With PBEsol, we obtain for CaLaAuGa (space group P-43m) a density of states within about 0.4 eV of the Fermi energy of 0.749 states/eV per atom.
Calculations on Sb3Ga3N5As (space group P3m1) with rev-vdW-DF2 yield a density of states within about 0.4 eV of the Fermi energy of 0.255 states/eV per atom.
Calculations on NbMo3Se6Te2 (space group P3m1) (+1.6% biaxial strain in the (0001) plane) with v2-sregTM (remark: doubtful: the average over energy may be far from the value at the Fermi level itself, and can even change the other way) yield a density of states within about 0.4 eV of the Fermi energy of 0.252 states/eV per atom.
With GAM, we obtain for Fe5Pt6Pd (space group Cmmm) (spins alternating (100) planes) a density of states within about 0.4 eV of the Fermi energy of 1.409 states/eV per atom and a largest local spin magnetic moment μ_spin of 3.239 μB.
With vdW-DF-cx, we obtain for Ba3Nb2O9Ti (space group P-3m1, trigonal) (at p = 5 GPa) a density of states within about 0.4 eV of the Fermi energy of 0.225 states/eV per atom.
With PBEsol, we obtain for MnPd9Ta2 (space group I4/mmm, tetragonal) (+2.4% strain applied along the [100] axis) (remark: not the ground state) a density of states within about 0.4 eV of the Fermi energy of 0.527 states/eV per atom, a spin polarization near the Fermi level of 5.15 %, a largest local spin magnetic moment μ_spin of 4.199 μB, a strain energy E_s of 6.438 meV atom⁻¹ and a uniaxial tensile stress (negative in compression) of 5.532 GPa.
With PBEsol, we obtain for MnFe4Pt3 (space group Pm) (+2% biaxial strain in the (001) plane) a density of states within about 0.4 eV of the Fermi energy of 1.006 states/eV per atom, a largest local spin magnetic moment μ_spin of 2.921 μB, a strain energy E_s of 10.93 meV atom⁻¹ and a half-trace of the in-plane stress tensor (compression negative) of 6.598 GPa.
Calculations on NiSb4Te7 (space group P-3m1) (at 4 GPa) with optPBE-vdW (remark: doubtful: the average over energy may be far from the value at the Fermi level itself, and can even change the other way) yield a density of states within about 0.4 eV of the Fermi energy of 0.470 states/eV per atom.
Calculations on Hg2SnTe6Zn3 (space group C2, monoclinic) with PBEsol yield a density of states within about 0.4 eV of the Fermi energy of 0.337 states/eV per atom.
Calculations on W2Ir3Ru3 (space group P-3m1) with vdW-DF-C09 yield a density of states within about 0.4 eV of the Fermi energy of 0.584 states/eV per atom.
Calculations on BaZnGa2Ge (space group F222) (I-4m2 order) with PBEsol yield a density of states within about 0.4 eV of the Fermi energy of 0.309 states/eV per atom.
Calculations on SrPtPb (space group P213) with rSCAN yield a density of states within about 0.4 eV of the Fermi energy of 0.489 states/eV per atom.
Calculations on BN2Sc (space group P3m1, trigonal) (constrained to the AlBN2 lattice) with LAK yield a density of states within about 0.4 eV of the Fermi energy of 0.687 states/eV per atom.
With LDA+U, we obtain for La3CdO4 (space group Pm-3m) a density of states within about 0.4 eV of the Fermi energy of 0.361 states/eV per atom.
With r2SCAN, we obtain for Ca2PdIrIn (space group Pmmn) (Pmmn order with 0% unlike pairs) (remark: doubtful: the average over energy may be far from the value at the Fermi level itself, and can even change the other way) a density of states within about 0.4 eV of the Fermi energy of 0.438 states/eV per atom.
With LDA, we obtain for C6Mo2Si3V (space group P3m1, trigonal) a density of states within about 0.4 eV of the Fermi energy of 0.331 states/eV per atom.
Calculations on Al3CuLiNiZr3 (space group P-62c, hexagonal) with optB88-vdW yield a density of states within about 0.4 eV of the Fermi energy of 0.628 states/eV per atom.
With HSE06, we obtain for CoGe8MnPd2 (space group I4mm, tetragonal) (remark: not the ground state) a density of states within about 0.4 eV of the Fermi energy of 0.365 states/eV per atom, a spin polarization near the Fermi level of -0.06 % and a largest local spin magnetic moment μ_spin of 3.746 μB.
Calculations on Se4V3 (space group P-1, triclinic) (+1.5% strain along [001], no Poisson relaxation) with PBEsol yield a density of states within about 0.4 eV of the Fermi energy of 0.652 states/eV per atom, a largest local spin magnetic moment μ_spin of 1.588 μB, a strain energy E_s of 2.224 meV atom⁻¹ and a uniaxial tensile stress (negative in compression) of 2.595 GPa.
With PBEsol, we obtain for Co2Si3Ti3 (space group Cmcm, orthorhombic) (+2.4% strain applied along the [010] axis) a density of states within about 0.4 eV of the Fermi energy of 0.787 states/eV per atom, a strain energy E_s of 4.398 meV atom⁻¹ and a uniaxial tensile stress (negative in compression) of 4.660 GPa.
With HISS+SOC, we obtain for BiCu2Mg2Sb (space group P-4m2, tetragonal) a density of states within about 0.4 eV of the Fermi energy of 0.103 states/eV per atom.
Calculations on neptunium trihydride (space group P-3m1, trigonal) (under biaxial strain of +3.6% in the (0001) plane, other dimensions fixed) with GAM (remark: doubtful: the average over energy may be far from the value at the Fermi level itself, and can even change the other way) yield a density of states within about 0.4 eV of the Fermi energy of 0.975 states/eV per atom.
With r2SCAN, we obtain for Au2Ca4Se (space group P21/m, monoclinic) a density of states within about 0.4 eV of the Fermi energy of 0.480 states/eV per atom.
With BEEF-vdW, we obtain for IrPbRhSc3 (space group I4/mmm, tetragonal) (I4/mmm ordered phase, 100% dissimilar pairs) a density of states within about 0.4 eV of the Fermi energy of 0.602 states/eV per atom.